[SevenNet-0 (machine-learned potential)] Ir3Ru4 (No. 44): enthalpy of formation = 0.0 eV/atom
[r2SCAN] TaRhCu2Ni2 (No. 44): enthalpy of formation = -0.2 eV/atom
[PET-OMat-S (machine-learned potential)] RuNiPtAl (No. 216): enthalpy of formation = -0.2 eV/atom
[r2SCAN] Cs2SnI6 (Fm-3m): enthalpy of formation = -1.2 eV/atom
[r2SCAN] Rb2Cu2HfTe4 (No. 12): enthalpy of formation = -0.8 eV/atom
[BEEF-vdW] Y4PbPTe2 (No. 74): enthalpy of formation = -1.1 eV/atom
[LDA] Ag2HfSO6 (No. 225) (remark: doubtful: it includes the strain energy of another functional's geometry): enthalpy of formation = -1.5 eV/atom
[MACE-MPA-0 (machine-learned potential)] Sc4TiNi5 (No. 123): enthalpy of formation = -0.5 eV/atom
[r2SCAN+D3(BJ)+SOC] SrZnIn3 (I4mm): enthalpy of formation = -0.4 eV/atom
[RPA@r2SCAN] Ti2Fe2Rh2ZnAl (No. 115) (remark: doubtful: it includes the strain energy of another functional's geometry): enthalpy of formation = -0.6 eV/atom
[PBEsol] CuIn2Bi (No. 160): enthalpy of formation = 0.1 eV/atom
[MACE-MPA-0 (machine-learned potential)] WIrNi4 (No. 216): enthalpy of formation = -0.1 eV/atom